Formula & Symmetry & System & Theory & Result \\
\hline
Cd6MgS7 & R3m & - & r2SCAN & wavenumber of the lowest-lying optical phonon at the Brillouin zone centre (negative if imaginary) 23.13 cm^-1 \\
Ba3CaS4 & P4/mmm & - & PBEsol & wavenumber of the lowest-lying optical phonon at the Brillouin zone centre (negative if imaginary) 43.98 cm^-1; ⟨ε_∞⟩ 5.055; directionally averaged long-wavelength refractive index 2.248; birefringence (n_e − n_o) 0.004 \\
MgTiZnPt & F-43m & - & PBEsol & wavenumber of the lowest-lying optical phonon at the Brillouin zone centre (negative if imaginary) 103.7 cm^-1; EPC constant λ 0.448; mean free path of electrons at room temperature 10.64 nm \\
Cs2RbInI4 & P2/m & - & PET-OMat-S+D3(BJ) (machine-learned potential) & wavenumber of the lowest-lying optical phonon at the Brillouin zone centre (negative if imaginary) 16.72 cm^-1 \\
Al2Se5 & C2/m & -1% uniaxial strain along [010] & rVV10 & wavenumber of the lowest-lying optical phonon at the Brillouin zone centre (negative if imaginary) 19.28 cm^-1 \\
MgCd2Zn3Te6 & Cm & - & PBEsol & wavenumber of the lowest-lying optical phonon at the Brillouin zone centre (negative if imaginary) 32.05 cm^-1 \\
PdNiGe & P4/nmm & - & AM05 & wavenumber of the lowest-lying optical phonon at the Brillouin zone centre (negative if imaginary) 101.2 cm^-1 \\
Mg2CuGaSe4 & I-42m & - & PET-OMAD-S (machine-learned potential) & wavenumber of the lowest-lying optical phonon at the Brillouin zone centre (negative if imaginary) 65.19 cm^-1; lattice thermal conductivity (κ_xx + κ_yy + κ_zz)/3 at room temperature 5.390 W m-1 K-1; κ_lat ⊥ c at room temperature 5.724 W m-1 K-1; lattice thermal conductivity κ_L along c at room temperature 4.722 W m-1 K-1; mean κ_lat of the monoisotopic crystal at room temperature 5.497 W m-1 K-1 \\
Ag2ZnPbTe4 & I-42m & at 3 GPa & PET-OMat-S (machine-learned potential) & wavenumber of the lowest-lying optical phonon at the Brillouin zone centre (negative if imaginary) 24.58 cm^-1 \\
K4HClBr2 & P2/m & +2.25% biaxial strain in the (001) plane, other dimensions held & PBEsol & wavenumber of the lowest-lying optical phonon at the Brillouin zone centre (negative if imaginary) 43.08 cm^-1; ⟨ε_∞⟩ 2.573; directionally averaged long-wavelength refractive index 1.604 \\
ordered Mg0.5Cd0.5GeAs2 & I-4 & -1% uniaxial strain along [100] & PET-OMat-S (machine-learned potential) & wavenumber of the lowest-lying optical phonon at the Brillouin zone centre (negative if imaginary) 50.18 cm^-1 \\
Cd2B & P-3m1 & on the lattice of Mg2B & r2SCAN & wavenumber of the lowest-lying optical phonon at the Brillouin zone centre (negative if imaginary) 33.20 cm^-1 \\
Mg2Zn2SeTe3 & P-4m2 & - & r2SCAN & wavenumber of the lowest-lying optical phonon at the Brillouin zone centre (negative if imaginary) 43.58 cm^-1 \\
GePbCSn & Cc & at 5 GPa & r2SCAN & wavenumber of the lowest-lying optical phonon at the Brillouin zone centre (negative if imaginary) 51.95 cm^-1 \\
TiRu3C & Pm-3m & on the lattice of ZrRu3C & SOGGA & wavenumber of the lowest-lying optical phonon at the Brillouin zone centre (negative if imaginary) 96.57 cm^-1 \\
TiS & P-6m2 & +0.75% shear strain between [1-100] and [0001] & MACE-MPA-0 (machine-learned potential) & wavenumber of the lowest-lying optical phonon at the Brillouin zone centre (negative if imaginary) 280.4 cm^-1 \\
Mg3Ir2RhSn3 & P-62m & - & PET-OMAD-S (machine-learned potential) & wavenumber of the lowest-lying optical phonon at the Brillouin zone centre (negative if imaginary) 84.37 cm^-1 \\
Be2CuAlTe4 & I-42m & at 4.5 GPa & HISS & wavenumber of the lowest-lying optical phonon at the Brillouin zone centre (negative if imaginary) 78.55 cm^-1 \\
beta-Sn & I41/amd & +1.6% biaxial strain in the (100) plane & MACE-MPA-0 (machine-learned potential) & wavenumber of the lowest-lying optical phonon at the Brillouin zone centre (negative if imaginary) 45.82 cm^-1 \\
ordered Sn0.4Ge0.6S0.4Te0.6 & Cm & +0.5% uniaxial strain along [100] & r2SCAN & wavenumber of the lowest-lying optical phonon at the Brillouin zone centre (negative if imaginary) 34.86 cm^-1 \\
GeSiC2 & P-6m2 & +1% uniaxial strain along [1-100] & r²SCAN+D3(BJ) & wavenumber of the lowest-lying optical phonon at the Brillouin zone centre (negative if imaginary) 36.85 cm^-1; lattice thermal conductivity (κ_xx + κ_yy + κ_zz)/3 at room temperature 63.71 W m-1 K-1; κ_lat ⊥ c at room temperature 94.49 W m-1 K-1; lattice thermal conductivity κ_L along c at room temperature 2.147 W m-1 K-1; mean κ_lat of the monoisotopic crystal at room temperature 67.44 W m-1 K-1 \\
NbTe4 & P4/mcc & - & PBEsol & wavenumber of the lowest-lying optical phonon at the Brillouin zone centre (negative if imaginary) 44.04 cm^-1 \\
Na2LiTaS4 & P-42m & +2% uniaxial strain along [100] & HSE06 & wavenumber of the lowest-lying optical phonon at the Brillouin zone centre (negative if imaginary) 50.33 cm^-1 \\
MnNbPt2 & P4/mmm & - & PBEsol & wavenumber of the lowest-lying optical phonon at the Brillouin zone centre (negative if imaginary) 90.76 cm^-1 \\